First-principles data

Calculations on a Zn atom (bonded to 4 O; 3.66 Å from the defect) at an O vacancy (charge +2; the missing O was bonded to 2 Ga and 1 Zn; nearest metals Ga at 2.1 Å, Zn at 2.2 Å, Ga at 2.6 Å, Zn at 3.0 Å and In at 3.2 Å) in amorphous-phase InGaZnO4 with HSE06 on r2SCAN geometries (remark: such values missed their lab check; a learned potential made the glass) yield a C_Q(⁶⁷Zn) of -20.5 MHz.